[GGA-PBE] GaTe, sheet: mean nearest-neighbor separation = 2.587 Å, separation of the outermost nuclei along the surface normal = 5.022 Å, unit-cell parameter a = 4.131 Å, ⟨d⟩ from the Te site to its 3 NNs = 2.705 Å